Calculated properties

compound & symmetry & system & theory & remark & vacuum work function [eV] \\
\hline
ordered In$_{0.2}$Al$_{0.8}$P$_{0.2}$Sb$_{0.8}$ & #82 & (100) face, 4.8 Å film & DFT-r2SCAN & doubtful & 4.96 \\
SrAl & #166 & (11$\bar{2}$0) face, 4.5 Å film & DFT (LDA) & - & 3.05 \\
CePt & #63 & (110) face, 3.6 Å film & DFT-PBEsol & - & 2.36 \\
La$_{3}$PtCu & #12 & (010) face, 8.1 Å film & DFT-r2SCAN & - & 2.88 \\
NiCu$_{2}$ & #164 & (10$\bar{1}$1) face, 10.2 Å film & DFT-HSE06 & - & 4.73 \\
Hf2ZrPbS4Te4 & - & sheet & WC & - & 5.64 \\
Ti$_{3}$MoPt & #63 & (001) face, 8.8 Å film & DFT-r2SCAN & - & 4.44 \\
epsilon-Fe$_{3}$Ge & - & (10$\bar{1}$0) face, 8.8 Å film & DFT-HSE06 & doubtful & 4.52 \\
Zr$_{2}$Co$_{2}$Cu & #127 & (101) face, 12.2 Å film & HSE12s & - & 3.38 \\
Hf$_{2}$CuGa & #225 & (110) face, 9.2 Å film & r²SCAN+D3(BJ)+SOC & - & 4.27 \\
IrCo$_{2}$Ni & #187 & (11$\bar{2}$0) face, 5.2 Å film & HSE03 & - & 4.41 \\
FeCo2Pt & P4mm & (110) surface, 7.4 Å film & DFT-r2SCAN & - & 4.78 \\
YbHg$_{2}$ & - & (11$\bar{2}$0) slab, about 10 Å thick, with Au for the outermost Hg & TASK & - & 3.09 \\
NbMoN & P3m1 & (11-20) surface, 4.6 Å film & MS0 & - & 3.58 \\
Ta$_{8}$Sn & #139 & (100) face, 9.8 Å film & r²SCAN+SOC & - & 3.98 \\
Hf$_{3}$Zn$_{2}$In & - & (101) slab, about 12 Å thick ({301} on the underlying tetragonal axes) & DFT-r2SCAN & - & 4.07 \\
BaPt$_{2}$Zn$_{2}$ & #139 & (100) face, 8.6 Å film & r²SCAN+SOC & - & 3.42 \\
CaPuO4 & R-3m & (11-20) surface, 5.8 Å film & DFT-r2SCAN & doubtful & 4.73 \\
Ti5Zn4Al & P4/mmm & (110) surface, 5.9 Å film & DFT-HSE06 & doubtful & 3.91 \\
PdAuIn2 & P-3m1 & (10-10) surface, 10.9 Å film & DFT-HSE06 & - & 3.84 \\
SrIrO$_{4}$ & #15 & (001) face, 7.6 Å film & DFT-PBEsol & - & 5.12 \\
Nb$_{2}$Mo$_{3}$ & #166 & (0001) face, 9.2 Å film & DFT-PBEsol & - & 4.01 \\
YZrN$_{2}$ & #166 & (10$\bar{1}$0) face, 9.5 Å film & DFT (LDA) & - & 3.28 \\
CaZn2Sn2 & I4/mmm & (100) surface, 6.7 Å film & DFT-r2SCAN & - & 4.21 \\
Y$_{3}$CBi & #127 & (100) face, 10.3 Å film & DFT-PBEsol & - & 2.82 \\
Y5SnSe4 & I4/m & (100) surface, 13.7 Å film & DFT-HSE06 & - & 2.74 \\
YCuBC & #129 & (100) face, 8.9 Å film & DFT-HSE06 & - & 3.61 \\
ScTi$_{2}$N$_{2}$ & #71 & (010) face, 6.2 Å film & DFT-HSE06 & - & 3.00 \\
Sc$_{7}$Ge$_{2}$Te$_{2}$ & #44 & (010) face, 13.7 Å film & r²SCAN+rVV10 & - & 3.82 \\
Ca4Sb2N & - & (100) film, about 10 Å thick (on the ordered crystal's own axes), with Ba for the outermost Ca & DFT-r2SCAN & - & 3.73 \\
Ti$_{3}$CN$_{2}$ & #63 & (110) face, 8.0 Å film & DFT (LDA) & - & 3.95 \\
Ca$_{3}$Mg$_{4}$La & #123 & (110) face, 11.1 Å film & DFT-r2SCAN & - & 3.07 \\